Computed values

We ran HISS on the (010) facet of Cu2CdSiS3Se (space group No. 8) (3.9 Å thick layer) and found that its calculated E_g^dir is 3.467 eV.
We ran HSE12 on the (010) surface of IrSb2 (space group P21/c) (6.6 Å film) and found that its calculated E_g^dir is 0.980 eV.
When the (001) facet of AgBO2 (space group No. 15) (9.5 Å thick layer) is calculated with GGA-PBEsol, the calculated E_g^dir is 1.986 eV.
We ran HISS on a (110)-oriented slab of BeSnSb2 (beryllium tin antimonide) (≈11-Å-thick layer, indices in the ordered crystal's lattice basis) and found that its calculated E_g^dir is 0.780 eV.
When the (110) surface of Pb4SnSSe4 (space group I4/m) (13.5 Å film) is calculated with HSE06 hybrid DFT, the calculated E_g^dir is 1.303 eV.
We ran sX-LDA on In2ZrSe3 (indium zirconium selenide) (space group No. 11) (remark: doubtful: the gap is so narrow that the bands may be crossed or inverted) and found that its calculated E_g^dir is 0.086 eV.
When the (010) facet of LiPoO2Br (space group No. 11) (4.1 Å thick layer) is calculated with HSEsol, the calculated E_g^dir is 3.911 eV.
When the (11-20) surface of LaAgSeTe (space group R-3m) (4.7 Å film) is calculated with HSE06 hybrid DFT, the calculated E_g^dir is 2.415 eV.
When the (110) surface of TlCuHfS3 (space group Cmcm) (3.5 Å film) is calculated with HSE06 hybrid DFT, the calculated E_g^dir is 1.221 eV.
When the (11-20) surface of CuInS2 (space group R3m) (5.8 Å film) is calculated with N12-SX, the calculated E_g^dir is 1.136 eV. As measured, bulk CuInS2 (I-42d) has a band gap of 1.53 eV (bulk).
When InAlSe2 (indium aluminum selenide) (space group No. 9) is calculated with HSE06 hybrid DFT, the calculated E_g^dir is 1.267 eV and the directional harmonic mean hole mass ⟨1/m_h*⟩⁻¹ is 0.497 m_0.
When the (100) facet of Mg5S4Se (space group No. 139) (5.6 Å thick layer) is calculated with HISS, the calculated E_g^dir is 1.183 eV.